{"compound": "NiCe2LiS5", "space_group": "Cmc2_1, #36", "method": "r²SCAN", "V_zz(Li) [×10²¹ V/m²]": -0.05, "(V_xx − V_yy)/V_zz at the Li site": 0.95, "absolute value of eQV_zz/h at the lithium nucleus [MHz]": 0.052, "maximum lithium nuclear quadrupole resonance (NQR) frequency [MHz]": 0.030, "V_zz(Ni) [×10²¹ V/m²]": 4.40, "(V_xx − V_yy)/V_zz at the Ni site": 0.98}
{"compound": "TcBiO4F", "space_group": "C2/m, #12", "method": "r²SCAN", "calculated lowest direct bandgap [eV]": 0.85, "bandgap calculated with spin–orbit coupling (SOC) [eV]": 0.84}
{"compound": "AlCu8", "space_group": "I4/mmm, #139", "method": "r²SCAN", "spectral reflectance R(λ) at 450 nm [%]": 55, "spectral reflectance R(λ) at 550 nm [%]": 68, "spectral reflectance R(λ) at 633 nm [%]": 84, "spectral reflectance R(λ) at 650 nm [%]": 87}
{"compound": "CuNi2Hf", "space_group": "I4/mmm, #139", "method": "r²SCAN", "spectral reflectance R(λ) at 450 nm [%]": 55, "spectral reflectance R(λ) at 550 nm [%]": 55, "spectral reflectance R(λ) at 633 nm [%]": 54, "spectral reflectance R(λ) at 650 nm [%]": 54}
{"compound": "Ge2TeS2", "space_group": "Cc, #9", "method": "r²SCAN+rVV10", "V_zz(Te) [×10²¹ V/m²]": -68.8, "(V_xx − V_yy)/V_zz at the Te site": 0.47}
{"compound": "GaPd5Sb", "space_group": "P4/mmm, #123", "method": "r²SCAN", "maximum ρλ over the transport axes [×10⁻¹⁶ Ω m²]": 39.2}
{"compound": "Fe11CrY", "space_group": "Imm2, #44", "method": "r²SCAN + SOC", "anisotropy constant K [MJ/m³]": 0.33, "magnetocrystalline anisotropy energy [meV per magnetic atom]": 0.030, "magnetic anisotropy field H_K [T]": 0.50, "dimensionless magnetic hardness (κ)": 0.39, "theoretical (BH)_max [kJ/m³]": 458, "spin part of the magnetisation [T]": 1.65}
{"compound": "CuSmS2", "space_group": "P2_1/c, #14", "method": "r²SCAN", "conduction-band effective mass [m₀]": 0.47}